DFT results

RhPdGe2 [Pmn21] was studied in r²SCAN, where its electron occupation of the 4p subshell per germanium atom equals 2.6 and its centroid of the occupied Ge 4p PDOS (E_F = 0) equals -3.87 eV.
ZnNpF6·3H2O [C2/c] was studied in r2SCAN+U, where its electron occupation of the 3d subshell per zinc atom equals 10, its VBM-referenced center of mass of the occupied Zn 3d partial DOS equals -3.74 eV, its electron occupation of the 6d subshell per neptunium atom equals 1.2, its VBM-referenced center of mass of the occupied Np 6d partial DOS equals -4.39 eV, its electron occupation of the 5f subshell per neptunium atom equals 3.5 and its VBM-referenced center of mass of the occupied Np 5f partial DOS equals -0.77 eV.
tetragonal bismuth platinum oxide Bi2PtO4 [P4/ncc] was studied in r²SCAN, where its electron occupation of the 2p subshell per oxygen atom equals 4.8 and its centroid of the occupied O 2p PDOS (E_F = 0) equals -5.64 eV.
triclinic C7H3FIN [P-1] was studied in r2SCAN+rVV10, where its electron occupation of the 5p subshell per iodine atom equals 4.9, its VBM-referenced center of mass of the occupied I 5p partial DOS equals -1.37 eV, its electron occupation of the 2p subshell per fluorine atom equals 5.2 and its VBM-referenced center of mass of the occupied F 2p partial DOS equals -6.04 eV.
Within r²SCAN, Fe2Ge [I4/mmm] is found to have an electron occupation of the 3d subshell per iron atom of 6.8, a centroid of the occupied Fe 3d PDOS (E_F = 0) of -3.00 eV, an electron occupation of the 4s subshell per germanium atom of 1.5, a centroid of the occupied Ge 4s PDOS (E_F = 0) of -9.73 eV, an electron occupation of the 4p subshell per germanium atom of 3.2 and a centroid of the occupied Ge 4p PDOS (E_F = 0) of -4.62 eV.
Within r2SCAN+rVV10, rhombohedral Tl(IO3)3 [R-3] is found to have an electron occupation of the 6s subshell per thallium atom of 0.7, a VBM-referenced center of mass of the occupied Tl 6s partial DOS of -5.48 eV, an electron occupation of the 6p subshell per thallium atom of 0.8, a VBM-referenced center of mass of the occupied Tl 6p partial DOS of -3.60 eV, an electron occupation of the 5p subshell per iodine atom of 2.2 and a VBM-referenced center of mass of the occupied I 5p partial DOS of -4.80 eV.
Within r²SCAN, LiEu2Pd4Si3 [P-4m2] is found to have an electron occupation of the 5d subshell per europium atom of 1.7, a centroid of the occupied Eu 5d PDOS (E_F = 0) of -3.05 eV, an electron occupation of the 4f subshell per europium atom of 6.8, a centroid of the occupied Eu 4f PDOS (E_F = 0) of -0.34 eV, an electron occupation of the 4d subshell per palladium atom of 9.3 and a centroid of the occupied Pd 4d PDOS (E_F = 0) of -3.73 eV.
monoclinic copper platinum chloride CuPtCl5 [C2/c] was studied in r2SCAN+U+rVV10, where its electron occupation of the 3d subshell per copper atom equals 9.7, its centroid of the occupied Cu 3d PDOS (E_F = 0) equals -1.71 eV, its electron occupation of the 5d subshell per platinum atom equals 8.1, its centroid of the occupied Pt 5d PDOS (E_F = 0) equals -4.11 eV, its electron occupation of the 3p subshell per chlorine atom equals 5.3 and its centroid of the occupied Cl 3p PDOS (E_F = 0) equals -3.11 eV.
monoclinic thallium yttrium indium chloride TlYIn2Cl6 [P2_1/c] was studied in r2SCAN+rVV10, where its electron occupation of the 5p subshell per indium atom equals 0.8, its electron occupation of the 3p subshell per chlorine atom equals 5.4 and its VBM-referenced center of mass of the occupied Cl 3p partial DOS equals -2.67 eV.
Within r2SCAN+rVV10, triclinic C18H24N2O4 [P-1] is found to have an electron occupation of the 2p subshell per carbon atom of 2.8, a VBM-referenced center of mass of the occupied C 2p partial DOS of -4.16 eV, an electron occupation of the 1s subshell per hydrogen atom of 0.7, a VBM-referenced center of mass of the occupied H 1s partial DOS of -4.69 eV, an electron occupation of the 2p subshell per oxygen atom of 4.7 and a VBM-referenced center of mass of the occupied O 2p partial DOS of -3.05 eV.
monoclinic La3Pd7Ga4 intermetallic [C2/m] was studied in r²SCAN, where its electron occupation of the 4s subshell per gallium atom equals 1.2, its centroid of the occupied Ga 4s PDOS (E_F = 0) equals -6.53 eV, its electron occupation of the 4p subshell per gallium atom equals 2.0 and its centroid of the occupied Ga 4p PDOS (E_F = 0) equals -2.72 eV.
Within r²SCAN, monoclinic lithium neptunium titanium oxide LiNpTi2O8 [C2/m] is found to have an electron occupation of the 2p subshell per oxygen atom of 4.6 and a VBM-referenced center of mass of the occupied O 2p partial DOS of -2.45 eV.
orthorhombic lanthanum bismuth telluride La3BiTe2 [Cmmm] was studied in r2SCAN+rVV10, where its electron occupation of the 5d subshell per lanthanum atom equals 2.1, its electron occupation of the 4f subshell per lanthanum atom equals 0.2, its centroid of the occupied La 4f PDOS (E_F = 0) equals -1.94 eV, its electron occupation of the 6s subshell per bismuth atom equals 1.6, its centroid of the occupied Bi 6s PDOS (E_F = 0) equals -10.99 eV and its electron occupation of the 6p subshell per bismuth atom equals 3.7.
Rb2LiLuSb2 [Ibam] was studied in r2SCAN+rVV10, where its electron occupation of the 4p subshell per rubidium atom equals 6.0, its VBM-referenced center of mass of the occupied Rb 4p partial DOS equals -11.92 eV, its electron occupation of the 5d subshell per lutetium atom equals 2.0, its electron occupation of the 4f subshell per lutetium atom equals 14, its VBM-referenced center of mass of the occupied Lu 4f partial DOS equals -4.88 eV and its electron occupation of the 5s subshell per antimony atom equals 1.6.
CrPd15Sb4 [P4/mmm] was studied in r²SCAN, where its electron occupation of the 3d subshell per chromium atom equals 4.8, its centroid of the occupied Cr 3d PDOS (E_F = 0) equals -1.50 eV, its electron occupation of the 4d subshell per palladium atom equals 9.4, its centroid of the occupied Pd 4d PDOS (E_F = 0) equals -3.03 eV, its electron occupation of the 5s subshell per antimony atom equals 1.6 and its centroid of the occupied Sb 5s PDOS (E_F = 0) equals -10.10 eV.
Within r²SCAN, monoclinic SmMoO4Cl [C2/m] is found to have an electron occupation of the 5d subshell per samarium atom of 1.1, a VBM-referenced center of mass of the occupied Sm 5d partial DOS of -3.02 eV, an electron occupation of the 4d subshell per molybdenum atom of 3.4, a VBM-referenced center of mass of the occupied Mo 4d partial DOS of -4.47 eV, an electron occupation of the 2p subshell per oxygen atom of 4.7 and a VBM-referenced center of mass of the occupied O 2p partial DOS of -2.78 eV.
Within r²SCAN, IrB [Cmcm] is found to have an electron occupation of the 5d subshell per iridium atom of 7.8, a centroid of the occupied Ir 5d PDOS (E_F = 0) of -4.39 eV, an electron occupation of the 2p subshell per boron atom of 2.4 and a centroid of the occupied B 2p PDOS (E_F = 0) of -5.76 eV.
Within r2SCAN+rVV10, MgIn4GeSe8 [R3m] is found to have an electron occupation of the 5s subshell per indium atom of 1.0, a centroid of the occupied In 5s PDOS (E_F = 0) of -6.63 eV, an electron occupation of the 5p subshell per indium atom of 1.6, an electron occupation of the 4s subshell per germanium atom of 1.9, a centroid of the occupied Ge 4s PDOS (E_F = 0) of -6.40 eV and an electron occupation of the 4p subshell per germanium atom of 1.9.
tetragonal yttrium magnesium indium carbide Y2MgInC [P4/mmm] was studied in r²SCAN, where its electron occupation of the 4d subshell per yttrium atom equals 2.0, its electron occupation of the 5s subshell per indium atom equals 1.3, its centroid of the occupied In 5s PDOS (E_F = 0) equals -5.43 eV, its electron occupation of the 5p subshell per indium atom equals 2.7, its centroid of the occupied In 5p PDOS (E_F = 0) equals -1.27 eV and its electron occupation of the 2p subshell per carbon atom equals 3.7.
monoclinic Ba2AlSbAs [P2_1/m] was studied in r2SCAN+rVV10, where its electron occupation of the 5p subshell per barium atom equals 6.0, its centroid of the occupied Ba 5p PDOS (E_F = 0) equals -14.11 eV, its electron occupation of the 3p subshell per aluminum atom equals 2.4, its electron occupation of the 5s subshell per antimony atom equals 1.6, its centroid of the occupied Sb 5s PDOS (E_F = 0) equals -9.76 eV and its electron occupation of the 5p subshell per antimony atom equals 4.2.
PuRuGaH2 [Cmcm] was studied in r²SCAN, where its electron occupation of the 6d subshell per plutonium atom equals 2.4, its centroid of the occupied Pu 6d PDOS (E_F = 0) equals -4.10 eV, its electron occupation of the 5f subshell per plutonium atom equals 5.3, its centroid of the occupied Pu 5f PDOS (E_F = 0) equals -1.24 eV, its electron occupation of the 4d subshell per ruthenium atom equals 7.3 and its centroid of the occupied Ru 4d PDOS (E_F = 0) equals -2.41 eV.
monoclinic Au5Ge2Sb2 [C2/m] was studied in r²SCAN, where its electron occupation of the 5s subshell per antimony atom equals 1.8, its centroid of the occupied Sb 5s PDOS (E_F = 0) equals -9.36 eV, its electron occupation of the 5p subshell per antimony atom equals 3.4 and its centroid of the occupied Sb 5p PDOS (E_F = 0) equals -3.43 eV.
trigonal Ca6Au2N3Cl [P-3m1] was studied in r²SCAN, where its electron occupation of the 5d subshell per gold atom equals 9.9, its VBM-referenced center of mass of the occupied Au 5d partial DOS equals -3.22 eV, its electron occupation of the 2p subshell per nitrogen atom equals 4.9, its VBM-referenced center of mass of the occupied N 2p partial DOS equals -0.39 eV, its electron occupation of the 3p subshell per chlorine atom equals 5.8 and its VBM-referenced center of mass of the occupied Cl 3p partial DOS equals -4.69 eV.
YScAgAl [F-43m] was studied in r²SCAN, where its electron occupation of the 3p subshell per aluminum atom equals 2.8 and its centroid of the occupied Al 3p PDOS (E_F = 0) equals -1.82 eV.
Within r²SCAN, cubic ScHfZn4 intermetallic [F-43m] is found to have an electron occupation of the 3d subshell per scandium atom of 2.2, a centroid of the occupied Sc 3d PDOS (E_F = 0) of -1.31 eV, an electron occupation of the 5d subshell per hafnium atom of 3.6, a centroid of the occupied Hf 5d PDOS (E_F = 0) of -1.64 eV, an electron occupation of the 3d subshell per zinc atom of 9.9 and a centroid of the occupied Zn 3d PDOS (E_F = 0) of -7.39 eV.
triclinic C9H11ClFNPd [P-1] was studied in r2SCAN+rVV10, where its electron occupation of the 2p subshell per nitrogen atom equals 3.1, its VBM-referenced center of mass of the occupied N 2p partial DOS equals -5.41 eV, its electron occupation of the 1s subshell per hydrogen atom equals 0.7, its VBM-referenced center of mass of the occupied H 1s partial DOS equals -5.76 eV, its electron occupation of the 4d subshell per palladium atom equals 8.9 and its VBM-referenced center of mass of the occupied Pd 4d partial DOS equals -1.47 eV.
triclinic C12H24Ca2CoN6O24 [P-1] was studied in r2SCAN+U+rVV10, where its electron occupation of the 2p subshell per nitrogen atom equals 2.8, its VBM-referenced center of mass of the occupied N 2p partial DOS equals -5.61 eV, its electron occupation of the 1s subshell per hydrogen atom equals 0.4 and its VBM-referenced center of mass of the occupied H 1s partial DOS equals -7.25 eV.
Within r²SCAN, triclinic Ag6SeSF2 [P1] is found to have an electron occupation of the 2p subshell per fluorine atom of 5.7 and a VBM-referenced center of mass of the occupied F 2p partial DOS of -3.94 eV.
Within r²SCAN, BaCa3Si10O6N12 [P1] is found to have an electron occupation of the 2p subshell per nitrogen atom of 4.6 and a VBM-referenced center of mass of the occupied N 2p partial DOS of -3.77 eV.
Within r²SCAN, orthorhombic Mg5Ga intermetallic [Amm2] is found to have an electron occupation of the 4s subshell per gallium atom of 1.7, a centroid of the occupied Ga 4s PDOS (E_F = 0) of -5.98 eV, an electron occupation of the 4p subshell per gallium atom of 3.3 and a centroid of the occupied Ga 4p PDOS (E_F = 0) of -2.78 eV.
tetragonal PrNi2Sn2 intermetallic [I4/mmm] was studied in r²SCAN, where its electron occupation of the 5p subshell per tin atom equals 3.0 and its centroid of the occupied Sn 5p PDOS (E_F = 0) equals -2.94 eV.
Within r²SCAN, orthorhombic scandium silicide ScSi3 [Cmcm] is found to have an electron occupation of the 3d subshell per scandium atom of 2.1, a centroid of the occupied Sc 3d PDOS (E_F = 0) of -2.22 eV, an electron occupation of the 3p subshell per silicon atom of 2.8 and a centroid of the occupied Si 3p PDOS (E_F = 0) of -3.58 eV.